Crystal  Space group  Theory  Remark  ΔHf [eV per atom]
Rb3TaNb2O9  No. 8  LDA  -  -3.0
MoTi4V2N7  No. 160  PBEsol  doubtful: it includes the strain energy of another functional's geometry  -1.7
ZrTa7Si8  No. 38  PET-OMat-S (machine-learned potential)  -  -0.3
MgZn5O6  R3  PBEsol+D3(BJ)  doubtful: it includes the strain energy of another functional's geometry  -1.8
Ti2SeTe3  No. 11  optB88-vdW  -  -0.8
SnZn3O4  P3m1  LDA  doubtful: it includes the strain energy of another functional's geometry  -1.5
YRuB  P-62m  PET-MAD-S 1.6 (machine-learned potential)  -  -0.3
ScIn3C3  No. 187  LDA  -  1.0
NbVMn  Imma  PBE  -  -0.2
HfWO5  No. 107  RPBE  doubtful: it includes the strain energy of another functional's geometry  -2.4
YCuOS  No. 25  PBEsol  -  -1.8
Ga3As2Sb  No. 156  LDA  -  -0.2